Al5N2P3 (Imm2) | r2SCAN | ΔE_f -0.88 eV atom⁻¹
triclinic Ag1 Cl4 Cs2 I2 Li3 (P1, #1) | r2SCAN | volume per atom 32.3 Å3/atom
rhombohedral B1 N4 P1 Si1 (R3, #146) | PBEsol+D3 (remark: without LO-TO splitting) | maximum zone-center phonon frequency (no LO-TO splitting) 1385 cm-1
rhombohedral O1 P1 Y1 Zn1 (R-3m, #166) | HSE06 | theoretical smallest direct gap 2.125 eV
triclinic Al1 Na1 Se1 Sn1 Te3 (P1, #1) | r2SCAN | max. Γ phonon freq. (computed cell) 354.8 cm-1 | mixing energy relative to NaAlSnSe4 and NaAlSnTe4 in the I-4 structure 2.535 meV per atom
trigonal As1 B3 N2 (P3m1, #156), at 4 GPa | r2SCAN | volume per atom 8.2 Å3/atom
CaMgS2 (Cmcm) | TM | volume per atom 21.9 Å3/atom
BaAuSn (P63/mmc) | HSEsol | DOS within ~0.2 eV of E_F 0.836 states/eV per atom
orthorhombic Sn1 Y1 (Cmcm, #63) | HSE06 | DOS within ~0.2 eV of E_F 0.438 states/eV per atom | avg. Fermi velocity v_F 5.876 10⁵ m/s
orthorhombic Bi1 In1 O4 (Cmmm, #65) | HSE06 | theoretical smallest direct gap 0.965 eV | harmonic average of the effective mass of holes over crystal directions 1.510 m_0
tetragonal Cl2 Mn1 O2 Sr2 (I4/mmm, #139) | HSE06 | volume per atom 18.8 Å3/atom
trigonal C1 Hf1 In1 Nb1 (P-3m1, #164) | WC | DOS within ~0.2 eV of E_F 0.281 states/eV per atom
rhombohedral Al1 Ga4 P1 Sb4 (R3m, #160) | r2SCAN+SOC | ΔE_f -0.24 eV atom⁻¹
tetragonal Ag1 Cu2 I4 (P-42m, #111), -2.4% biaxial strain in the (001) plane | r2SCAN | lowest q = 0 optical phonon frequency ν_opt (minus sign if imaginary) 40.29 cm-1
monoclinic Ca2 O7 V2 (C2/m, #12) | r2SCAN | crystallographic density D_x 3.019 g/cm^3 | mean nearest-neighbor separation 1.815 Å | lattice parameter a 7.222 Å | cell length b 9.258 Å | unit-cell parameter c 4.951 Å | β (conventional cell) 102.3 deg
monoclinic Ba2 H7 Re1 (Cm, #8), -1.6% biaxial strain in the (001) plane | PBEsol | lowest q = 0 optical phonon frequency ν_opt (minus sign if imaginary) 78.07 cm-1 | mean electronic dielectric constant ε_∞ 4.729 | polarization-averaged long-wavelength refractive index 2.175